First-principles data

At the DFT-r2SCAN level, CdBe₄Te₅ (#82) shows a volume per atom of 24.8 Å³/atom.

At the r2SCAN+U level, NiB2O4 (C2/c) shows a shear modulus μ of 125 GPa and a Young's modulus of elasticity of 313 GPa.

At the RPBE level, the (10-12) CaHf₂P₃ surface (#164) shows an E_ads(N) from RPBE of 0.51 eV.

At the DFT-r2SCAN level, ordered chalcopyrite zinc tin phosphide shows a volume per atom of 22.6 Å³/atom.